Computed values

## Mn substituting for Si at the coincidence interface of tetragonal MoSi2(110) with Si-terminated 3C-SiC(111), one solute atom per 0.71 nm², matched at 4:9 surface cells, rotated by 0.1°, SiC strained by -2% and -2.3%
DFT (r2SCAN) results
remark: not checked against measurements; an idealized interface, with no sites tried inside the SiC; includes a transfer of charge that parted faces wouldn't have
FS segregation energy on the SiC side of the fracture with respect to substitutional solute in bulk MoSi2 (negative favors segregation): -0.31 eV

## Mo-site Cl substitution at the coincidence interface joining tetragonal MoSi2(110) to TiN(001), one solute atom per 1.06 nm², matched at 6:12 surface cells, rotated by 1.7°, TiN strained by 2.7% and -3.8%
DFT (r2SCAN) results
remark: not checked against measurements; an idealized interface, with no sites tried inside the TiN; a lower, rearranged form on a fracture surface isn't counted
free surface segregation energy, bulk MoSi2 substitutional site → MoSi2 fracture surface (negative when surface-bound): -6.70 eV

## Mn-for-Mo substitution at the coincidence interface of Ti(0001) on tetragonal MoSi2(110), one solute atom per 0.71 nm², matched at 4:9 surface cells, rotated by 0.1°, Ti strained by 2.8% and 2.5%
DFT (r2SCAN) results
remark: not checked against measurements; an idealized interface, with no sites tried inside the Ti; the conductor would break within itself first
free surface segregation energy, bulk MoSi2 substitutional site → MoSi2 fracture surface (negative when surface-bound): -1.37 eV